MoW3Si8 (No. 10), V_Si⁰ defect (site 1 of 4), 24-site supercell | GGA-PBE | DOS within ~0.4 eV of EF: 0.355 states/eV per atom
Mo3WSe3Te5 (No. 156) | LDA | calculated maximum gap around the Fermi energy: 0.532 eV | calculated HOMO-LUMO gap: 0.532 eV
SnGeSe4 (No. 10), ultrathin sheet, 1-layer slab | optB86b-vdW | ionization potential: 5.86 eV
BaSrTi2O6 (BST50) (No. 160), As_O defect (6-fold site), 1/18 substitution | GGA-PBEsol | unit-cell edge length a: 5.641 Å | cell parameter along the c axis: 14.11 Å | average nearest-neighbor distance at the 2-coordinate dopant site: 2.433 Å | volume change per atom: 6.080 %
CrMoB2 (No. 109) | GGA-PBE | cell volume per atom: 9.4 Å3/atom
Ge3Si7 (Cm), neutral F interstitial, 30-atom cell | LDA (remark: doubtful) | calculated maximum gap around the Fermi energy: 0.300 eV; vs experimental value: Si0.70Ge0.30 (alloy, amorphous): optical gap 1.5 eV (film, hydrogenated amorphous alloy)
AlPtMo6 (No. 200), Zn_Al defect, 1/4 substitution | GGA-PBE | unit-cell edge length a: 4.982 Å | average nearest-neighbor distance at the 12-coordinate dopant site: 2.776 Å | volume change per atom: -0.118 %
OsMg2H6 (No. 225), Sc_Mg defect, 1/16 substitution | GGA-PBEsol (remark: doubtful) | net spin magnetization integrated over the cell: 0.326 Bohr magnetons | largest local spin magnetic moment μ_spin: 0.068 Bohr magnetons
TiSc2SiO7 (010) surface (No. 8), film thickness 13.2 Å | SevenNet-0+D3(BJ) (machine-learned potential) | surface energy γ: 1.49 J/m2
HgCdSe2 (11-20) surface (No. 156), film thickness 4.3 Å | GGA-PBEsol | calculated min. direct gap: 1.761 eV
ZrHfS3Se (No. 156), Sb_Se defect (next to 3 Hf), 1/6 substitution | MACE-MPA-0+D3(BJ) (machine-learned potential) | energy of substitution: 2.30 eV
Li (Im-3m), Zr substituting for Li, 1 in 54 | LDA (remark: doubtful: it includes the strain energy of another functional's geometry) | energy of substitution: 2.00 eV
Zn2MgO3 (100) surface (No. 12), film thickness 4.5 Å | rigid-ion Morse (force field) | surface energy γ: 2.00 J/m2
beta-molybdenum disilicide (11-20) surface, film thickness 6.1 Å | PET-OMAD-S (machine-learned potential) | surface energy γ: 2.36 J/m2
NiSi (nickel monosilicide) (No. 59), (001) facet, film thickness 4.7 Å | r²SCAN (remark: doubtful) | DOS within ~0.2 eV of EF: 0.326 states/eV per atom
Zr2HfN3 (No. 164), V_Hf⁰ defect, pure-element reservoirs, 24-atom supercell | AM05 (remark: doubtful: it includes the strain energy of another functional's geometry) | energy of formation: 3.35 eV
Ag2LuB6 (Cmmm) | revPBE | DOS within ~0.4 eV of EF: 0.275 states/eV per atom
MgZn7O8 (Amm2), Ag substituting for Zn (site 3 of 4), 1 in 14 | GGA-PBEsol | net spin magnetization integrated over the cell: 0.997 Bohr magnetons | largest local spin magnetic moment μ_spin: 0.257 Bohr magnetons
Hf2S3Se (P3m1), neutral Se vacancy, 24-atom cell | r2SCAN+D3(BJ) | net spin magnetization integrated over the cell: 0.000 Bohr magnetons | largest local spin magnetic moment μ_spin: 0.000 Bohr magnetons
ThTe2I2 (No. 12) | rVV10 | calculated band gap: 0.51 eV
NaCl-type strontium oxide (001) surface, film thickness 15.6 Å | GGA-PBE | CBM depth below vacuum: 1.14 eV; vs experimental value: SrO (Fm-3m): electron affinity 1 eV
Al2GaYN4 (No. 156), V_N⁰ defect (next to 3 Al and 1 Ga), pure-element reservoirs, 32-atom supercell | revPBE (remark: doubtful: it includes the strain energy of another functional's geometry) | energy of formation: 4.78 eV
NiPd (001) surface (No. 12), film thickness 4.3 Å | GGA-PBEsol | magnetic moment: 0.55 μB per atom
SnPb2SeTe2 (No. 8) | GGA-PBEsol | cell volume per atom: 30.9 Å3/atom
ZrTiO4 (zirconium titanate) (No. 31), (100) facet, film thickness 7.8 Å | HSE03 | ionization potential: 8.26 eV
GeSi5N8 (No. 82), Bi_Si defect (site 1 of 2), 1/10 substitution | GGA-PBE | calculated maximum gap around the Fermi energy: 1.437 eV | calculated HOMO-LUMO gap: 0.000 eV
PtZrS2Se2 (No. 6), ultrathin sheet, 2 monolayers | optB88-vdW (remark: doubtful) | ionization potential: 5.19 eV
ZnMg7S6SeTe (No. 8) | SevenNet-l3i5+D3(BJ) (machine-learned potential) | cell volume per atom: 23.5 Å3/atom
NiMg (Pm-3m) | GGA-PBE (remark: doubtful: it includes the strain energy of another functional's geometry) | ΔEf: -0.15 eV atom⁻¹
Bi3InPd4Au8 (No. 139) | GGA-PBEsol | ΔEf: -0.10 eV atom⁻¹
Zn3CdMg2O6 (No. 157) | HSE06@PBE | calculated min. direct gap: 2.984 eV
Co3NiSi4 (P21) | MACE-MPA-0 (machine-learned potential) | cell volume per atom: 10.8 Å3/atom